First-principles data

formula & space group & functional & remark & formation energy [eV/atom] \\
\hline
NbHfCN & R3m, #160 & RPA@r2SCAN & - & -1.19 \\
Zr$_{4}$Nb$_{4}$SiGe$_{3}$ & I4mm, #107 & PET-MAD-S 1.6 (machine-learned potential) & - & -0.75 \\
Ba$_{3}$Sc$_{2}$Cu$_{2}$O$_{5}$Te$_{2}$ & I4/mmm, #139 & HSE & - & -2.47 \\
LaAlGe (lanthanum aluminum germanide) & P6/mmm, #191 & MS2 & - & -0.67 \\
LaTeF & P4/nmm & PBEsol+D3 & doubtful: it includes the strain energy of another functional's geometry & -2.77 \\
Mg$_{4}$RhCu$_{3}$ & P4/mmm, #123 & r2SCAN+SOC & - & -0.18 \\
Ba$_{2}$SrInC & P4/mmm, #123 & GGA-PBEsol & - & 0.21 \\
LiHfRhGe & F-43m & GGA-PBEsol & - & -0.76 \\
ZrTiVSi6 & Cm & GGA-PBEsol & - & -0.43 \\
Zr2InN & R3m & DFT-LDA & doubtful: it includes the strain energy of another functional's geometry & -1.33 \\
CaAuAs & P$\bar{6}$m2, #187 & RPA@r2SCAN & doubtful: it includes the strain energy of another functional's geometry & -0.84 \\
Al$_{2}$Ga$_{2}$SbAs$_{3}$ & Pmm2, #25 & GGA-PBEsol & - & -0.29 \\
ZrTi2SSe5 & P3m1 & r2SCAN+D3(BJ) & - & -1.41 \\
Pt3MoSe2Te6 & P3m1 & r2SCAN-L & doubtful: it includes the strain energy of another functional's geometry & -0.09 \\
CsRhTe$_{2}$ & R$\bar{3}$m, #166 & GGA-PBEsol & - & -0.61 \\
Cd$_{3}$Hg$_{2}$STe$_{4}$ & R3m, #160 & PET-OMAD-S (machine-learned potential) & - & -0.29 \\